Calculated properties

Crystal	Space group	Method	Result
Sr₂Pd₃CuAs₄	P4̄m2	r2SCAN	arsenic 4p occupation number per atom 3.9; centroid of the occupied As 4p PDOS (E_F = 0) -3.45 eV
Ce₅Ge₃C	Pm	r2SCAN	maximum ρλ over the transport axes 143 ×10⁻¹⁶ Ω m²; current spin polarisation P 30 %
Cu7V6O19	P-1	r2SCAN+U	energy above hull (E_hull) 6 meV/atom; D_calc 5.20 g/cc
Y₂Pd₃AuAl₄	P4̄m2	r2SCAN	Drude plasma frequency 5.19 eV; √⟨v_F²⟩ 5.66 ×10⁵ m/s; λ × ρ_0 10.9 ×10⁻¹⁶ Ω m²; minimum plasma energy ħω_p 4.30 eV; plasma frequency along the direction where it is highest 5.59 eV; ρλ along the most favorable axis 9.38 ×10⁻¹⁶ Ω m²